formula  symmetry  method  magnetic moment [μB/atom]
CaPt2O6  P-31m  DFT-r2SCAN  0.22
Cs2Zn(N3)4  I-42m  DFT-r2SCAN  0.00